According to DFT (r2SCAN), an O atom (neighbours Ga at 1.81 Å (which has 4 O), Zn at 1.92 Å (4 O), Ga at 1.97 Å (3 O); 3.49 Å from the defect) at an O vacancy with one H 3.1 Å away (charge -1; as H on metal; the missing O was bonded to 3 Ga; the metals nearest to the vacant site are Ga at 1.6 Å, Ga at 2.3 Å, Ga at 2.6 Å, Ga at 3.0 Å and Zn at 3.2 Å) in amorphous In-Ga-Zn oxide (In:Ga:Zn = 1:4:1) (remark: such values missed their lab check; a learned potential made the glass; it may ionize in a larger cell; metals trap two of the electrons, and in HSE06 such forms are almost never as stable as charge +1; includes a lasting rearrangement of the glass; the sign means little, as η is near 1) has a ¹⁷O quadrupolar coupling constant C_Q of 5.54 MHz and a quadrupolar asymmetry of 0.99.

At the r2SCAN+rVV10 level, the band of the symmetric W-C stretch of C bonded to Mo, O and three W (mixed with the skeletal bend at C bonded to Mo, O and three W; the higher in wavenumber of 2 such; one mode per cell) at the reacting site after the step Mo(CO)6 → Mo(CO)5* + CO* on bare W(110) (1.1 nm² cell) (remark: such values missed their lab check in r2SCAN+rVV10; the product may have lower forms) shows a harm. freq. of 583 1/cm.

At the PBEsol on r2SCAN geometries level, Zr substituting for Al in Al3Sc (Pm-3m) (remark: not checked against measurements) shows a heat of solution of zirconium (references: bulk Zr and bulk Al) of 1.11 eV.

At the HSE06 ΔSCF on r2SCAN geometries level, a Ga atom (with a share of the trapped electrons; neighbours O at 1.88, 1.97 and 2.03 Å; nearest metal Ga at 2.52 Å; 1.51 Å from the defect) at an O vacancy with one H 2.2 Å away (charge -1; as H on metal; the missing O was bonded to 3 Ga; the metals nearest to the vacant site are Ga at 1.5 Å, Ga at 1.6 Å, Ga at 2.2 Å, In at 3.2 Å and Ga at 3.4 Å) in In-Ga-O in the amorphous phase (In:Ga at. ratio 1:5) (remark: not checked against measurements; a learned potential made the glass; metals trap two of the electrons, and in HSE06 such forms are almost never as stable as charge +1; without the cell's charged background, about 0.2 eV higher per unit of positive charge) shows a core-electron binding energy shift ΔCEBE of Ga 2p from the Ga mean in the defect-free film of -0.37 eV.